Calculated properties

Crystal & Symmetry & Case & Functional & Result \\
\hline
ordered IrSbTe0.5S0.5 & P21 & - & MS2 & orientationally averaged effective hole mass (harmonic average) 0.321 m_0 \\
CaTi2O4-type Al2MgO4 & - & Ru_Al defect, 1 in 12 & hybrid DFT (HSE06) & computed largest spacing between adjacent energy levels near the Fermi level 2.336 eV; computed energy gap between occupied and unoccupied states 2.336 eV; total magnetization of the cell 1 Bohr magnetons; maximum local spin moment 0.697 Bohr magnetons \\